At the HSE06 hybrid DFT level, the Pt_Si defect in 4H-SiC (P63mc, no. 186) (4H polytype, charge -1, spin 3/2, on the hexagonal site of Si, about C3v symmetry, nucleus: Pt with 4 C at 2.07 to 2.09 Å, part of the defect and with the most spin) (remark: transition-metal guests' couplings missed their lab check; the orbital term is left out, and may be large) shows an axial hyperfine parameter b for platinum-195 (defined by A∥ = a + 2b) of -6.91 MHz.